1. monoclinic InGa3As4 in Pm: GGA-PBE calculated electronic band gap 0.00 eV; vs experiment: In0.25Ga0.75As (alloy, F-43m): band gap 1.18 eV (film, strained on GaAs, optical measurement)